{"compound": "α-cristobalite SiO2(101) with 2.4 OSiMe3 and 2.4 OH per nm²", "system": "O atom (in a molecule with no bond to the surface; bonded to C and Hf; one of 4 alike) of intact adsorbed Hf(OMe)4, coverage 0.61 per nm²", "method": "r²SCAN+rVV10", "remark": "one of several forms of this termination", "oxygen–carbon bond length [Å]": 1.39, "oxygen–hafnium bond length [Å]": 1.92, "height relative to the topmost heavy atom of the surface before adsorption [Å]": 1.7}
{"compound": "Ru(0001) covered by a quarter monolayer of hcp-hollow O in a (2×2) structure", "system": "band of the rock of CH3 bonded to C (the higher in wavenumber of 2 such; one mode per cell) at the reacting site after the step Pt(MeCp)Me3 → Pt(MeCp)Me2* + Me*, cell covering 1.0 square nanometres", "method": "DFT-PBEsol", "remark": "such values missed their lab check in r2SCAN+rVV10; the product may have lower forms", "ν̃_harm [cm-1]": 988}